Computed values

Calculations on CsNiInF6 in Imma with r2SCAN+U yield a calculated bandgap energy of 3.9 eV.

Calculations on the (150) face of C49-titanium disilicide with DFT (r2SCAN) yield a surface energy γ of 1.8 J m⁻².

Calculations on Ti₄C₃O in R-3m with DFT (r2SCAN) yield a rigidity modulus of 163 GPa and a Young's modulus E of 400 GPa.

With r2SCAN+rVV10, we obtain for MoHfSb₄ in Cm a heat of formation of -0.3 eV per atom.

With DFT (r2SCAN), we obtain for AgSrTeF in P4/nmm a bulk modulus B of 52 GPa.

Calculations on HI₃ in P-1 with hybrid DFT (HSE06) yield a calculated bandgap energy of 1.7 eV.

Calculations on the (100) face of TeSe₂ in C2 with r2SCAN+rVV10 yield a surface energy γ of 0.2 J m⁻².

Calculations on palladium(II) diphosphate (Pd₂P₂O₇) in C2/c with QSGW yield a minimum direct band gap (QSGW) of 5.09 eV.

With the RPA on the volume (on r2SCAN's orbitals), we obtain for Ag₂BaSiTe₄ in I-42m a RPA atomic volume of 31.64 Å³/atom.

With PBEsol+DMFT at 600 K, paramagnetic, we obtain for IrMg₃O₆ in R-3 a DMFT instantaneous local magnetic moment of 2.386 μB, a long-lived local magnetic moment (DMFT) of 2.00 μB and an energy gap from paramagnetic DMFT of 0.6 eV.

With hybrid DFT (HSE06), we obtain for Hf₂Sr₃O₇ in Ccce a calculated direct band gap of 5.73 eV.

Calculations on CoSc₂P in Amm2 with DFT (r2SCAN) yield a largest atomic magnetic moment of 1.23 μB, a spontaneous magnetization of 0.00 T, a modulus of the electron spin polarization P(E_F) of 0.00 % and a min(E_non-FM) − E_FM of -16.3 meV per magnetic atom.

With r2SCAN+DMFT at 600 K with a fixed double counting, we obtain for ThCrB4 in Pbam a magnetic-ion share of the DMFT DOS at the gap edge where that share is smaller (0 if gapless or if a wide band sets the gap) of 0.00 % and a DMFT average long-lived local moment per Cr atom of 0.55 μB.

Calculations on ilmenite-type nickel titanium oxide with r2SCAN+DMFT at 600 K yield a magnetic-ion share of the DMFT DOS at the gap edge where that share is smaller (0 if gapless or if a wide band sets the gap) of 6 %.

Calculations on the (001) face of Si₂BP in I-42d with r2SCAN+rVV10 yield a surface energy γ of 1.9 J m⁻².

With r2SCAN+U, we obtain for TbMnO4 in I41/amd (remark: 4f moments left out) a magnetic moment of 0.0 μB per atom.

With DFT (r2SCAN), we obtain for Pd₃Te₈ in R-3 a volume per atom of 26 Å³/atom.

Calculations on Rb3LiPb4 in Cmcm with DFT (r2SCAN) yield a heat of formation of -0.4 eV per atom.

Calculations on the (110) surface of Gd3AlO6 in Cmc21 with DFT (r2SCAN) yield an ionization energy of 5.1 eV.

Calculations on half-Heusler AlLiSi with the RPA on a second structure type (on r2SCAN's orbitals) yield a relative energy of the ZrBeSi-type phase in the random-phase approximation of 195 meV atom⁻¹ and a magnitude of the RPA energy difference from the ZrBeSi-type phase of 195 meV atom⁻¹.

With DFT (r2SCAN), we obtain for Fe₂BaH₆ in P6/mmm a bulk modulus B of 62 GPa.

As measured, ZnF2 (rutile, P42/mnm) has a shear modulus of 39.33 GPa (298 K, Hill average of single-crystal constants, ultrasonic pulse). Calculations on zinc difluoride (ZnF₂) in Pbcn with DFT (r2SCAN) yield a rigidity modulus of 36 GPa and a Young's modulus E of 96 GPa.

Calculations on dizirconium silicide (Zr₂Si) in I4/mcm with DFT (r2SCAN) yield a rigidity modulus of 96 GPa and a Young's modulus E of 232 GPa.

With r2SCAN+rVV10, we obtain for SnZnSbP in Cc a bulk modulus B of 61 GPa.

With hybrid DFT (HSE06), we obtain for YCr(BO3)2 in R-3 a calculated direct band gap of 5.16 eV and a calculated E_g^SOC of 5.16 eV.

Calculations on Cu₂B₂Te₃S in C2 with hybrid DFT (HSE06) yield a calculated direct band gap of 1.63 eV, a mass density of 5.97 g/cm3 and an energy relative to the most stable decomposition products of 179 meV atom⁻¹.

With derived from diffusion Monte Carlo on cohesion (with LDA's fixed nodes) and from the RPA on formation and cohesion (on r2SCAN's orbitals), we obtain for Sb₄SiSe₈ in F-43m a RPA underestimate of E_coh of 0.08 eV per atom.

Calculations on NiVTa in Amm2 with DFT (r2SCAN) yield a mass density of 11.71 g/cm3, an energy relative to the most stable decomposition products of 12 meV atom⁻¹, a cohesive energy per atom of 5.98 eV per atom and a DOS at E_F of 0.86 per eV per atom.

With the RPA on formation and cohesion (on r2SCAN's orbitals), we obtain for Zr3Ti2Si3 in P63/mcm (remark: from hcp Zr and hcp Ti) a RPA formation energy of -0.85 eV per atom.

Calculations on the (010) face of hydrogen chloride (HCl) in Cmc2₁ with r2SCAN+rVV10 yield a surface energy γ of 0.1 J m⁻².

With DFT (r2SCAN), we obtain for GaCoMg in P4₁22 a mass density of 5.80 g/cm3, an energy relative to the most stable decomposition products of 28 meV atom⁻¹, a cohesive energy per atom of 3.27 eV per atom and a DOS at E_F of 0.39 per eV per atom.

Calculations on the (112) surface of SrCo2GeN in Cmcm with DFT (r2SCAN) yield an electron work function of 3.4 eV.